Simulation summary

[RPBE on rescaled r2SCAN geometries] TiN (Fm-3m), freestanding (110) thin film (t = 0.75 nm), 5 monolayers (remark: not checked against measurements): excess energy over the bulk crystal (0 K) = 0.389 eV/atom, excess energy per nominal surface area (0 K) = 2.41 J/m²
[RPBE on rescaled r2SCAN geometries] RuSi (Pm-3m), freestanding (110) thin film (t = 0.21 nm), 1 monolayer (remark: not checked against measurements): excess energy over the bulk crystal (0 K) = 1.377 eV/atom, excess energy per nominal surface area (0 K) = 1.80 J/m²
[r²SCAN] CuAl2 (I4/mcm), free-standing 0.49 nm diameter [110] nanowire, 11 atoms per repeat, as Al7Cu4 (remark: not checked against measurements; partly reconstructed from the ideal cut): excess energy over the bulk crystal (0 K, surplus atoms referred to Cu metal) = 1.179 eV/atom, excess energy per nominal surface area (0 K, surplus atoms referred to Cu metal) = 1.60 J/m²
[PBEsol on rescaled r2SCAN geometries] WSi2 (I4/mmm), freestanding [001]-oriented nanowire, 0.63 nm in diameter,, 18 atoms per unit cell, composition W6Si12 (remark: not checked against measurements): excess energy over the bulk crystal (0 K) = 1.403 eV/atom, excess energy per nominal surface area (0 K) = 2.63 J/m²
[RPBE on rescaled r2SCAN geometries] NiSi (Pnma), free-standing 0.64 nm diameter [100] nanowire, 14 atoms per repeat, as Ni7Si7 (remark: not checked against measurements; partly reconstructed from the ideal cut): excess energy over the bulk crystal (0 K) = 0.728 eV/atom, excess energy per nominal surface area (0 K) = 1.53 J/m²
[r²SCAN] Ir (Fm-3m), free-standing 2.31 nm thick (100) film, 12 atomic layers (remark: not checked against measurements): excess energy over the bulk crystal (0 K) = 0.241 eV/atom, excess energy per nominal surface area (0 K) = 3.12 J/m²
[r²SCAN] PtAl (P213), freestanding (110) thin film (t = 1.72 nm), 30 atomic planes, both surfaces truncated at the Al plane 0.65 Å above the next Al/Pt plane (remark: not checked against measurements): excess energy over the bulk crystal (0 K) = 0.203 eV/atom, excess energy per nominal surface area (0 K) = 1.93 J/m²
[PBEsol on rescaled r2SCAN geometries] TaP (I41md), free-standing 1.24 nm diameter [110] nanowire, 36 atoms per repeat, as Ta18P18 (remark: not checked against measurements; partly reconstructed from the ideal cut): excess energy over the bulk crystal (0 K) = 0.682 eV/atom, excess energy per nominal surface area (0 K) = 2.18 J/m²
[r²SCAN] Os (P63/mmc), free-standing 0.73 nm diameter [0001] nanowire, 13 atoms per repeat (remark: not checked against measurements; magnetic here, unlike the bulk, perhaps spuriously): excess energy over the bulk crystal (0 K) = 2.013 eV/atom, excess energy per nominal surface area (0 K) = 4.21 J/m²
[RPBE on rescaled r2SCAN geometries] RuAl (Pm-3m), freestanding (111) thin film (t = 3.01 nm), 35 atomic planes thick, aluminum outermost on each side (remark: not checked against measurements): excess energy over the bulk crystal (0 K, surplus atoms referred to Al metal) = 0.095 eV/atom, excess energy per nominal surface area (0 K, surplus atoms referred to Al metal) = 1.69 J/m²
[PBEsol on rescaled r2SCAN geometries] Ag (Fm-3m), freestanding [110]-oriented nanowire, 0.78 nm in diameter,, 8-atom repeat unit (remark: not checked against measurements): excess energy over the bulk crystal (0 K) = 0.626 eV/atom, excess energy per nominal surface area (0 K) = 1.16 J/m²
[RPBE on rescaled r2SCAN geometries] NiAl (Pm-3m), freestanding [100]-oriented nanowire, 2.14 nm in diameter,, 88 atoms per unit cell, composition Al44Ni44 (remark: not checked against measurements): excess energy over the bulk crystal (0 K) = 0.257 eV/atom, excess energy per nominal surface area (0 K) = 1.81 J/m²
[PBEsol on rescaled r2SCAN geometries] NbP (I41md), freestanding [100]-oriented nanowire, 0.49 nm in diameter,, 4 atoms per unit cell, composition Nb2P2 (remark: not checked against measurements): excess energy over the bulk crystal (0 K) = 1.929 eV/atom, excess energy per nominal surface area (0 K) = 2.42 J/m²
[PBEsol on rescaled r2SCAN geometries] Cu (Fm-3m), free-standing 1.43 nm thick (100) film, 8 atomic layers (remark: not checked against measurements): excess energy over the bulk crystal (0 K) = 0.176 eV/atom, excess energy per nominal surface area (0 K) = 1.78 J/m²
[r²SCAN] IrAl (Pm-3m), free-standing 1.85 nm diameter [100] nanowire, 60 atoms per repeat, as Al30Ir30 (remark: not checked against measurements): excess energy over the bulk crystal (0 K) = 0.449 eV/atom, excess energy per nominal surface area (0 K) = 2.48 J/m²
[RPBE on rescaled PBEsol geometries] Co (P63/mmc), freestanding (10-10) thin film (t = 0.64 nm), 6-atomic-layer slab, Co-terminated on both sides with an unrelaxed first interlayer spacing of 0.71 Å (remark: not checked against measurements): excess energy over the bulk crystal (0 K) = 0.427 eV/atom, excess energy per nominal surface area (0 K) = 2.01 J/m²
[PBEsol on rescaled r2SCAN geometries] Au (Fm-3m), freestanding (110) thin film (t = 0.73 nm), 5 monolayers (remark: not checked against measurements): excess energy over the bulk crystal (0 K) = 0.365 eV/atom, excess energy per nominal surface area (0 K) = 1.24 J/m²
[PBEsol on rescaled r2SCAN geometries] Al (Fm-3m), free-standing 3.91 nm thick (111) film, 17 atomic layers (remark: not checked against measurements): excess energy over the bulk crystal (0 K) = 0.049 eV/atom, excess energy per nominal surface area (0 K) = 0.96 J/m²
[PBEsol on rescaled r2SCAN geometries] Ru (P63/mmc), freestanding (0001) thin film (t = 0.21 nm), 1 monolayer (remark: not checked against measurements): excess energy over the bulk crystal (0 K) = 2.800 eV/atom, excess energy per nominal surface area (0 K) = 3.57 J/m²
[r2SCAN on rescaled PBEsol geometries] Pt (Fm-3m), freestanding [100]-oriented nanowire, 0.44 nm in diameter,, 4-atom repeat unit (remark: not checked against measurements): excess energy over the bulk crystal (0 K) = 2.096 eV/atom, excess energy per nominal surface area (0 K) = 2.44 J/m²
[r²SCAN] CoSi (P213), freestanding [100]-oriented nanowire, 0.43 nm in diameter,, 6 atoms per unit cell, composition Co3Si3 (remark: not checked against measurements; partly reconstructed from the ideal cut; magnetic here, unlike the bulk, perhaps spuriously): excess energy over the bulk crystal (0 K) = 1.438 eV/atom, excess energy per nominal surface area (0 K) = 2.34 J/m²
[PBEsol on rescaled r2SCAN geometries] RhAl (Pm-3m), freestanding (100) thin film (t = 3.13 nm), 21 atomic planes thick, aluminum outermost on each side (remark: not checked against measurements): excess energy over the bulk crystal (0 K, surplus atoms referred to Al metal) = 0.093 eV/atom, excess energy per nominal surface area (0 K, surplus atoms referred to Al metal) = 1.77 J/m²
[r²SCAN] TaN (P-6m2), freestanding (0001) thin film (t = 1.88 nm), 13 atomic planes thick, tantalum outermost on each side (remark: not checked against measurements; magnetic here, unlike the bulk, perhaps spuriously): excess energy over the bulk crystal (0 K, surplus atoms referred to Ta metal) = 0.240 eV/atom, excess energy per nominal surface area (0 K, surplus atoms referred to Ta metal) = 3.34 J/m²
[RPBE on rescaled r2SCAN geometries] Rh (Fm-3m), freestanding [111]-oriented nanowire, 1.06 nm in diameter,, 42-atom repeat unit (remark: not checked against measurements): excess energy over the bulk crystal (0 K) = 0.750 eV/atom, excess energy per nominal surface area (0 K) = 2.25 J/m²